rev-vdW-DF2 with spin-orbit coupling run on 7-layer stack of H-MoTe2 in AbA BcB CaC AbA BcB CaC AbA stacking, stacking order: bottom → top, anions: uppercase (remark: not checked against measurements) finished: layer-resolved CBM weight (layer 4, numbered bottom to top) = 7 %, layer-resolved CBM weight (layer 5, numbered bottom to top) = 2 %, layer-resolved CBM weight (layer 6, numbered bottom to top) = 0.00 %, layer-resolved CBM weight (layer 7, numbered bottom to top) = 0.00 %